Calculated properties

TASK predicts that Al4BPAs4 (Imm2, no. 44) has a harmonic mean of the directional hole effective masses of 0.312 m0.
PBEsol+D3(BJ) predicts that Li2BaSiO4 (barium lithium orthosilicate) (I-42m, no. 121) (remark: doubtful) has a harmonic mean of the directional hole effective masses of 1.139 m0.
r²SCAN+D3(BJ) predicts that RbTaF6 (rubidium hexafluorotantalate(V)) (Cmme, no. 67) (at 2.5 GPa) (remark: doubtful) has a harmonic mean of the directional hole effective masses of 3.385 m0.
SOGGA gives Ba2SrV2O8 (R-3m, no. 166) a harmonic mean of the directional hole effective masses of 2.503 m0.